{"compound": "aqueous cleavage of the Si-O bond of Si(OSiH3)2(CH3)-OSiH3 (a cluster model of a low-k organosilicate) by H2O2 (keeping its O-O bond)", "system": "3 further explicit waters, etchant at 1 mol/L, associative path", "method": "ωB97M-V/C-PCM//B3LYP-D4", "remark": "this method missed its lab check", "largest free energy barrier at 25 °C measured from the reactants or any preceding minimum [kJ mol⁻¹]": 116.2, "base-10 logarithm of the per-bond Eyring rate in s⁻¹ at 25 °C and an etchant concentration of 1 mol L⁻¹": -7.6}